PBEsol ΔSCF on r2SCAN+rVV10 geometries predicts that a surface Hf atom (bonded to 5 O and N, and to F of the adsorbate; 1.1 Å below the adsorbate-free surface's top heavy atom; Hf-O 2.08 to 2.32 Å, Hf-N 2.23 Å, Hf-adsorbate F 1.97 Å) beside reacted ClF3 (split into ClF (with no bond to the surface) and 2 × F (on Hf)) on aminated monoclinic HfO2(001) slab with 3.8 NH2 and 3.8 OH per nm², both in bridge sites (surface concentration Γ = 0.95 nm⁻²) (remark: its lab check passed, but had no case like this; the surface is metastable, as it has a lower form; other products may be lower; less sure for a transition metal in a compound) has a Hf 4f7/2 BE shift from the substrate signal of 0.27 eV.